At the GW (G0W0 from r²SCAN) level, CdZn₂HgSe₃Te (Cm) shows a calculated band-gap energy of 0.90 eV.
At the DFT (r2SCAN) level, IrIn₂ (C2/m) shows a calculated band-gap energy of 0.00 eV.